First-principles data

tetragonal intermetallic Mg4TiAg5 in P4/mmm, no. 123 by TM → reflectivity at 589 nm 64.91 %, 589 nm refractive index 2.180, optical extinction coefficient at a wavelength of 589 nm 3.839, 193 nm refractive index 0.878, optical extinction coefficient at a wavelength of 193 nm 1.508